Computed values

When Y3WO6(BO3) (P63) is calculated with r²SCAN, the elastic tensor component C11 is 215 GPa, the elastic tensor component C12 is 79.4 GPa, the elastic tensor component C13 is 78.5 GPa, the elastic tensor component C33 is 244 GPa and the elastic tensor component C44 is 58.3 GPa.
We ran r²SCAN on P3RhSi3 (No. 4) and found that its elastic tensor component C11 is 281 GPa, its elastic tensor component C12 is 38.8 GPa, its elastic tensor component C13 is 70.0 GPa, its elastic tensor component C22 is 299 GPa, its elastic tensor component C23 is 53.7 GPa and its elastic tensor component C33 is 285 GPa.
We ran r²SCAN on Al12CaO19 (No. 186) and found that its elastic tensor component C11 is 417 GPa, its elastic tensor component C12 is 187 GPa, its elastic tensor component C13 is 103 GPa, its elastic tensor component C33 is 278 GPa and its elastic tensor component C44 is 107 GPa.
We ran r2SCAN+rVV10 and r2SCAN on K2Te2 (P-62m) and found that its elastic tensor component C11 is 25.8 GPa, its elastic tensor component C12 is 14.1 GPa, its elastic tensor component C13 is 8.0 GPa, its elastic tensor component C33 is 26.9 GPa and its elastic tensor component C44 is 8.7 GPa.